Calculated properties

formula; system; functional; remark; static isotropic electronic polarizability α_iso [Å³]
gaseous Sb(vinyl)3; name: trivinylantimony; ωB97M-V without VV10//ωB97X-D3(BJ); not checked against measurements; 18.1
gaseous FeI2(CO)4; name: tetracarbonyldiiodoiron; ωB97M-V without VV10//ωB97X-D3(BJ); not checked against measurements; 23.1
gaseous Nb(NtBu)H3; name: (tert-butylimido)trihydridoniobium; ωB97M-V without VV10//ωB97X-D3(BJ); not checked against measurements; 16.1
gaseous AlH(tBu); name: (tert-butyl)hydridoaluminium; ωB97M-V without VV10//ωB97X-D3(BJ); not checked against measurements; 14.1
gaseous GeMe(CF3); name: methyl(trifluoromethyl)germanium; ωB97M-V without VV10//ωB97X-D3(BJ); not checked against measurements; 9.17
gaseous AlH(CF3); name: hydrido(trifluoromethyl)aluminium; ωB97M-V without VV10//ωB97X-D3(BJ); not checked against measurements; 7.91
gaseous Mo(NtBu)2Me; name: bis(tert-butylimido)(methyl)molybdenum; ωB97M-V without VV10//ωB97X-D3(BJ); not checked against measurements; 27.1
gaseous GaMe2(NC4H8); name: dimethyl(pyrrolidino)gallium; ωB97M-V without VV10//ωB97X-D3(BJ); not checked against measurements; 16.4
gaseous WMe6; name: hexamethyltungsten; ωB97M-V without VV10//ωB97X-D3(BJ); not checked against measurements; 19.8
gaseous GeMe2(tBu); name: (tert-butyl)dimethylgermanium; ωB97M-V without VV10//ωB97X-D3(BJ); not checked against measurements; 16.7
gaseous TaO2F; name: fluorodioxotantalum; ωB97M-V without VV10//ωB97X-D3(BJ); not checked against measurements; 5.99
gaseous Te(iPr); name: isopropyltellurium; ωB97M-V without VV10//ωB97X-D3(BJ); "not checked against measurements; a structure keeps a stray imaginary mode"; 11.9
gaseous InCl3(PH3); name: trichloro(phosphine)indium; ωB97M-V without VV10//ωB97X-D3(BJ); not checked against measurements; 15.8
gaseous La(OMe); name: methoxolanthanum; ωB97M-V without VV10//ωB97X-D3(BJ); not checked against measurements; 30.5
gaseous TaCl4Br; name: bromotetrachlorotantalum; ωB97M-V without VV10//ωB97X-D3(BJ); not checked against measurements; 18.3
gaseous Co(O2CH); name: (formato)cobalt; ωB97M-V without VV10//ωB97X-D3(BJ); not checked against measurements; 6.95
gaseous InFI; name: fluoroiodoindium; ωB97M-V without VV10//ωB97X-D3(BJ); not checked against measurements; 11.5
gaseous [CuH]2; name: copper monohydride dimer; ωB97M-V without VV10//ωB97X-D3(BJ); not checked against measurements; 8.46
gaseous VOBr; name: bromooxovanadium; ωB97M-V without VV10//ωB97X-D3(BJ); not checked against measurements; 8.10
gaseous SnCl3(OH); name: trichloro(hydroxo)tin; ωB97M-V without VV10//ωB97X-D3(BJ); not checked against measurements; 12.3
gaseous BH2(NCO); name: (isocyanato)borane; ωB97M-V without VV10//ωB97X-D3(BJ); not checked against measurements; 5.62
gaseous PdBr; name: palladium monobromide; ωB97M-V without VV10//ωB97X-D3(BJ); not checked against measurements; 7.59
gaseous GaH2I; name: dihydridoiodogallium; ωB97M-V without VV10//ωB97X-D3(BJ); not checked against measurements; 9.84
gaseous Al(OiPr)2; name: diisopropoxoaluminium; ωB97M-V without VV10//ωB97X-D3(BJ); not checked against measurements; 17.4
gaseous Ir(PF3); name: (trifluorophosphine)iridium; ωB97M-V without VV10//ωB97X-D3(BJ); not checked against measurements; 9.91
gaseous ZrClBr3; name: tribromochlorozirconium; ωB97M-V without VV10//ωB97X-D3(BJ); not checked against measurements; 17.8
gaseous Ta(NtBu)Br; name: bromo(tert-butylimido)tantalum; ωB97M-V without VV10//ωB97X-D3(BJ); "not checked against measurements; a ground state's spin is unsure; spin-contaminated"; 21.0
gaseous RhF(OH); name: fluoro(hydroxo)rhodium; ωB97M-V without VV10//ωB97X-D3(BJ); not checked against measurements; 5.58
gaseous MgH(OH); name: hydrido(hydroxo)magnesium; ωB97M-V without VV10//ωB97X-D3(BJ); not checked against measurements; 4.80
gaseous TiF4(NH3); name: amminetetrafluorotitanium; ωB97M-V without VV10//ωB97X-D3(BJ); not checked against measurements; 6.89
gaseous GeCl3(dmp); name: trichloro(3-dimethylaminopropyl)germane; ωB97M-V without VV10//ωB97X-D3(BJ); not checked against measurements; 21.0
gaseous FeCp(SiH3)(CO); name: carbonyl(cyclopentadienyl)(silyl)iron; ωB97M-V without VV10//ωB97X-D3(BJ); not checked against measurements; 19.1